{"compound": "orthorhombic CdPb2ZnO4", "space_group": "Imm2", "system": "at 2.5 GPa", "method": "r²SCAN", "distance from lead to the furthest atom in its first coordination sphere [Å]": 2.337, "relative change in volume ΔV/V0 [%]": -10.72}
{"compound": "Cd2Be2SSe3", "space_group": "P3m1", "method": "GGA-PBEsol", "remark": "doubtful", "average electronic part of the relative permittivity": 6.709, "static refractive index n(0) averaged over directions": 2.590}